DFT results

* cubic Ir (iridium) in #225, randomly distributed substitutional Ru on Ir sites, 12.0 per 100 lattice sites: GGA-PBEsol shortest Ru–Ru distance 2.66 angstrom, shortest Ru–Ir distance 2.66 angstrom, shortest Ir–Ir distance 2.66 angstrom